First-principles data

When Ti3Sn2Sb2 in No. 12 is calculated with SevenNet-l3i5 (machine-learned potential), the bulk modulus B_0 is 65 GPa.
When Hf2ZrS6 in C2/m is calculated with PET-OMat-S+D3(BJ) (machine-learned potential), the bulk modulus B_0 is 42 GPa.
When Cd4ZnS3Se2 in Imm2 is calculated with DFT-LDA, the bulk modulus B_0 is 64 GPa.
When Mg2HfTiO6 in No. 123 is calculated with MACE-MPA-0 (machine-learned potential), the bulk modulus B_0 is 184 GPa.